r2SCAN molecular dynamics run on InGaZnO4, O PKA, layered, Ga/Zn-ordered structure, axes b < a < c, bonded to 3 In and 1 Zn, 182-atom cell at 0 K, kicked along [-0.74 1 -0.52], 51° from pointing at a bonded neighbour, on a line that passes 0.7 Å from the Ga atom 3.8 Å ahead, one trajectory after a recoil of 17.2 eV (remark: may be off, as a trajectory didn't conserve energy well) finished: kinetic energy of the primary knock-on atom at 312.18 fs = 0.09 eV, kinetic energy of the primary knock-on atom at 469.68 fs = 0.07 eV
rev-vdW-DF2 on r2SCAN+rVV10 geometries run on one Zr atom on an ideal, vacancy-free GaSe ML membrane (freestanding) (remark: the same calculation in r2SCAN+rVV10 missed its lab check; may not be converged; the atom pulls one of the sheet's from its place) finished: −ΔE_ads at the most stable site, relative to the free atom = 5.22 eV, ETS (through-sheet penetration, free atom = 0) = -3.00 eV
HISS run on V_O defect in the interface region of a-La2O3 on a-SiO2, a-La2O3 side, 1.5 Å from interface 2, site with 4 La nearest neighbors (remark: one site in one model; a nearby site is lower; a lower state of another sort isn't counted; not converged with the cell's size; a lower structure may be missing; the same calculation in HSE06 missed its lab check) finished: defect effective U parameter centered on charge state +1 = 0.11 eV
r2SCAN with a full core hole run on non-crystalline In–Ga–Zn oxide with [In]:[Ga]:[Zn] = 4:2:3, O atom (of a hydroxyl; neighbours In at 2.17 Å (which has 5 O), In at 2.32 Å (6 O), In at 2.34 Å (6 O); H at 0.974 Å; 0.97 Å from the defect) at interstitial H (charge +1; as a hydroxyl; nearest metals Zn at 2.4 Å, In at 2.4 Å, In at 2.7 Å, In at 2.8 Å and In at 3.0 Å), 1 eV broadening applied, energy calibrant: measured ZnO peak (remark: such values missed their lab check; a learned potential made the glass) finished: O K-edge absorption onset at a cross section of 0.25 Mb = 533.21 eV, center of gravity of the O K-edge absorption from 528 to 548 eV = 539.51 eV, 1st peak energy in O K-XANES (of 4 peaks) = 534.7 eV, position of the 2nd of 4 oxygen K-edge absorption peaks = 538.9 eV, energy of the 3rd of 4 peaks in the O K-edge XAS spectrum = 541.9 eV, O K-edge NEXAFS peak position (4th of 4) = 546.6 eV